Calculated properties

DFT-LDA gives tetragonal cesium potassium sodium telluride (CsKNa2Te2) (P4mm) (under biaxial strain of +1.2% in the (110) plane) a calculated Eg (direct) of 1.655 eV.
hybrid DFT (HSE06) gives tetragonal V-Mo compound VMo7 (P4/mmm) (remark: without LO-TO splitting) a highest phonon wavenumber at q = 0 (without LO–TO splitting) of 295 cm⁻¹.
DFT-LDA gives monoclinic GePb3C3Sn (Cm) a DOS within ~0.4 eV of EF of 0.048 states/eV per atom.
DFT (PBEsol) gives hexagonal Re-Os compound ReOs7 (P-6m2) a longitudinal wave speed cL in a polycrystal of 6.013 km/s, a transverse elastic wave velocity in the polycrystal of 3.531 km/s and an elastic Debye temperature θD of 483.8 K.
SCAN+rVV10 predicts that ScBiSb2Te6 (R3m) has a ΔEf of -0.41 eV/atom.
DFT-LDA gives rhombohedral Ge4P5N3 (R3) (remark: doubtful: the cell and its end members may not have kept one structure) a GeN2–GeP2 mixing energy (Pa-3 endmembers as reference) of 152.6 meV/atom.
r2SCAN+D3(BJ)-ATM predicts that tetragonal MgAg2GeSe4 (I-4) has a conduction-band effective mass of 0.14 m_0.
DFT (r2SCAN) predicts that monoclinic Ca6SeS4 (C2/m) has a ΔEf of -2.18 eV/atom.
rMGGAC predicts that CsLi2P (R-3m) has a calculated Eg (direct) of 1.560 eV.
DFT (PBEsol) gives Y3HfAl8 (P3m1) (on the lattice of Sc3HfAl8) an intrinsic resistivity at 300 K of 31.3 μΩ·cm.
DFT (PBEsol) predicts that cubic Ni-Cu-Al compound NiCuAl2 (Fm-3m) has an atomic volume of 12.2 Å^3/atom.
PBEsol+DMFT predicts that Ti6O (P-31m) (-1% biaxial strain in the (11-20) plane) has a largest lasting magnetic moment of any d shell in the paramagnetic regime of 0.120 Bohr magnetons, a maximum instantaneous local moment of a d shell of 1.650 Bohr magnetons and a QP mass enhancement of 1.240.